Calculated properties

RhTiP (space group P31m, No. 157)
functional: HSEsol
density of states within about 0.4 eV of the Fermi level: 0.405 states/eV per atom

C14 Co2Ta (space group P63/mmc, No. 194)
functional: DFT (PBEsol)
density of states within about 0.4 eV of the Fermi level: 1.414 states/eV per atom
largest spin moment on one atom: 0.000 μB

Co2Sc5As (space group Fmmm, No. 69), neutral Co vacancy, supercell of 32 atoms
functional: DFT (PBEsol)
density of states within about 0.4 eV of the Fermi level: 0.977 states/eV per atom

Cu2Ag (space group P-3m1, No. 164)
functional: DFT (r2SCAN)
density of states within about 0.4 eV of the Fermi level: 0.285 states/eV per atom

Cu2MgCa2 (space group P-3m1, No. 164), neutral N interstitial, supercell of 30 atoms
functional: DFT (LDA)
density of states within about 0.4 eV of the Fermi level: 0.591 states/eV per atom

ZnIr2Cr (space group P4/mmm, No. 123), neutral H interstitial, supercell of 32 atoms
functional: DFT (r2SCAN)
density of states within about 0.4 eV of the Fermi level: 0.647 states/eV per atom

Sc5Au4In (space group P4/mmm)
functional: DFT (r2SCAN)
density of states within about 0.4 eV of the Fermi level: 0.729 states/eV per atom

Ni4Si (space group I4/m, No. 87), Zn substituting for Ni, Zn doping level: 6.25%
functional: v2-sregTM
density of states within about 0.4 eV of the Fermi level: 0.987 states/eV per atom

Cu4Ag5 (space group C2/m, No. 12), Mg substituting for Ag (site 2 of 3), 1 in every 20 substituted
functional: DFT (r2SCAN)
density of states within about 0.4 eV of the Fermi level: 0.284 states/eV per atom

In2Ru (space group P4/mmm, No. 123), neutral Ru vacancy, supercell of 24 atoms
functional: SCAN+rVV10
density of states within about 0.4 eV of the Fermi level: 0.446 states/eV per atom

Pd8Sc2Te (space group P4/mmm, No. 123), Ta substituting for Sc, 1 in every 6 substituted
functional: hybrid DFT (HSE06)
density of states within about 0.4 eV of the Fermi level: 0.208 states/eV per atom

TiSi2 (space group P3212), Bi substituting for Ti, 1 in 9
functional: DFT (r2SCAN)
density of states within about 0.4 eV of the Fermi level: 0.385 states/eV per atom

GaZnCu6 (space group P-6m2, No. 187), Si substituting for Ga, 1 in every 6 substituted
functional: HISS
density of states within about 0.4 eV of the Fermi level: 0.220 states/eV per atom

Hf6TiC5N2 (space group Cm), neutral Hf vacancy (site 6 of 6), 42-atom cell
functional: optB86b-vdW
density of states within about 0.4 eV of the Fermi level: 0.185 states/eV per atom

AuSbTe2 (space group Cmmm, No. 65)
functional: optB88-vdW
density of states within about 0.4 eV of the Fermi level: 0.488 states/eV per atom

CeMnNi4 (space group F-43m), La substituting for Ce, 1 in 4
functional: TM
density of states within about 0.4 eV of the Fermi level: 0.889 states/eV per atom
spin polarisation near the Fermi level: -37.41 %
net spin moment of the cell: 20.23 μB
largest spin moment on one atom: 3.858 μB

Cr2Co (space group I4/mmm), neutral Cr-on-Co antisite, 27-atom cell
functional: DFT (PBEsol)
density of states within about 0.4 eV of the Fermi level: 1.018 states/eV per atom

GaIn3Zr12 (space group P4/mmm, No. 123), neutral Zr vacancy (site 2 of 5), supercell of 32 atoms
functional: hybrid DFT (HSE06)
density of states within about 0.4 eV of the Fermi level: 0.719 states/eV per atom

V3Co (space group Pm-3n), As substituting for Co, 1 in 8
functional: WC
remark: doubtful: the average over energy may be far from the value at the Fermi level itself, and can even change the other way
density of states within about 0.4 eV of the Fermi level: 1.060 states/eV per atom

ZrV4Mo (space group F-43m), neutral Zr vacancy, 24-atom cell
functional: DFT (PBEsol)
density of states within about 0.4 eV of the Fermi level: 1.371 states/eV per atom

CrMoNb6 (space group I4/mmm, No. 139)
functional: DFT (r2SCAN)
density of states within about 0.4 eV of the Fermi level: 1.127 states/eV per atom

AlNi4U (space group F-43m, No. 216), neutral antisite Ni on the Al sublattice, supercell of 24 atoms
functional: r2SCAN+rVV10
density of states within about 0.4 eV of the Fermi level: 1.222 states/eV per atom

TaW2MoN4 (space group P-6m2), O substituting for N (next to 3 Mo and 3 W), 1 in 16
functional: hybrid DFT (HSE06)
density of states within about 0.4 eV of the Fermi level: 0.267 states/eV per atom

AlCu3La2 (space group P63/mmc, No. 194), neutral antisite La on the Al sublattice, supercell of 36 atoms
functional: r2SCAN+SOC
density of states within about 0.4 eV of the Fermi level: 0.597 states/eV per atom

Co2HfSi2 (space group I4/mmm), Fe substituting for Co, 1 in 10
functional: DFT (r2SCAN)
density of states within about 0.4 eV of the Fermi level: 0.463 states/eV per atom

Sn4Si3Ge5 (space group Cm)
functional: LAK
density of states within about 0.4 eV of the Fermi level: 0.046 states/eV per atom

Ta2SnTe6 (space group C2/m)
functional: BEEF-vdW
density of states within about 0.4 eV of the Fermi level: 0.536 states/eV per atom

Sn5Ge4Si (space group Cm, No. 8)
functional: HSE12s
density of states within about 0.4 eV of the Fermi level: 0.018 states/eV per atom

Al3Au2RhZrHf2 (space group Amm2, No. 38)
functional: r2SCAN+D3(BJ)-ATM
density of states within about 0.4 eV of the Fermi level: 0.472 states/eV per atom

NiCo2Ti (space group P4/mmm, No. 123), neutral antisite Ti on the Ni sublattice, supercell of 32 atoms
functional: DFT (r2SCAN)
remark: doubtful
density of states within about 0.4 eV of the Fermi level: 0.684 states/eV per atom
spin polarisation near the Fermi level: -51.38 %
net spin moment of the cell: 13.12 μB
largest spin moment on one atom: 1.273 μB

FePd7 (space group I4/mmm), neutral Pd vacancy (next to 2 Fe and 10 Pd), 32-atom cell
functional: BEEF-vdW
density of states within about 0.4 eV of the Fermi level: 1.088 states/eV per atom
spin polarisation near the Fermi level: -23.32 %
net spin moment of the cell: 21 μB
largest spin moment on one atom: 3.283 μB

V3Te (space group Pm-3n), Se substituting for Te, 1 in 8
functional: r2SCAN+SOC
density of states within about 0.4 eV of the Fermi level: 0.607 states/eV per atom